{"compound": "indium gallium nitride InGaN2", "space_group": "P3m1", "system": "+1.5% biaxial strain in the (0001) plane", "method": "PBEsol", "out-of-plane strain ε⊥ for the (0001) orientation [%]": -0.904}
{"compound": "Pb5S3Te2", "space_group": "R-3m", "system": "-1.6% biaxial strain in the (0001) plane", "method": "PBEsol", "out-of-plane strain ε⊥ for the (0001) orientation [%]": 1.766}
{"compound": "iron copper selenide Fe5CuSe6", "space_group": "R-3", "system": "+1% biaxial strain in the (0001) plane", "method": "PBE", "out-of-plane strain ε⊥ for the (0001) orientation [%]": -0.452}
{"compound": "Sn4CuAu3 intermetallic", "space_group": "P-3m1", "system": "+1% biaxial strain in the (0001) plane", "method": "PBE", "out-of-plane strain ε⊥ for the (0001) orientation [%]": -0.595}
{"compound": "As3Ga4P", "space_group": "R3m", "system": "+0.5% biaxial strain in the (0001) plane", "method": "PBE", "out-of-plane strain ε⊥ for the (0001) orientation [%]": -0.208}
{"compound": "IKMgNiO6", "space_group": "P312", "system": "+1.2% biaxial strain in the (0001) plane", "method": "r2SCAN", "out-of-plane strain ε⊥ for the (0001) orientation [%]": -0.257}
{"compound": "AlBN2", "space_group": "P3m1", "system": "-4.5% biaxial strain in the (0001) plane", "method": "PBEsol", "out-of-plane strain ε⊥ for the (0001) orientation [%]": 1.533}
{"compound": "manganese bismuth telluride MnBi2Te4", "space_group": "R-3m", "system": "+1.5% biaxial strain in the (0001) plane", "method": "rev-vdW-DF2", "out-of-plane strain ε⊥ for the (0001) orientation [%]": -1.658}
{"compound": "SnSi5", "space_group": "P3m1", "system": "+1% biaxial strain in the (0001) plane", "method": "PBE", "out-of-plane strain ε⊥ for the (0001) orientation [%]": -0.399}
{"compound": "HfZrS2Se2", "space_group": "P3m1", "system": "-1.2% biaxial strain in the (0001) plane", "method": "PBE+D3(BJ)", "out-of-plane strain ε⊥ for the (0001) orientation [%]": 0.486}
{"compound": "tantalum tungsten sulfide TaWS4", "space_group": "P-6m2", "system": "-1% biaxial strain in the (0001) plane", "method": "PBE+D3(BJ)", "out-of-plane strain ε⊥ for the (0001) orientation [%]": 0.237}
{"compound": "TaMoSSe3", "space_group": "P3m1", "system": "-2% biaxial strain in the (0001) plane", "method": "PBE+D3(BJ)", "out-of-plane strain ε⊥ for the (0001) orientation [%]": 0.694}
{"compound": "GaAlO3", "space_group": "R3c", "system": "+1.5% biaxial strain in the (0001) plane", "method": "PBEsol", "out-of-plane strain ε⊥ for the (0001) orientation [%]": -0.922}
{"compound": "In4SSe3", "space_group": "P3m1", "system": "+2.4% biaxial strain in the (0001) plane", "method": "PBE+D3(BJ)", "out-of-plane strain ε⊥ for the (0001) orientation [%]": -2.192}
{"compound": "NiPtF6", "space_group": "R-3", "system": "-1.5% biaxial strain in the (0001) plane", "method": "LDA", "out-of-plane strain ε⊥ for the (0001) orientation [%]": 1.489}
{"compound": "Cr2WMoN4", "space_group": "P3m1", "system": "-1% biaxial strain in the (0001) plane", "method": "PBE", "out-of-plane strain ε⊥ for the (0001) orientation [%]": 0.491}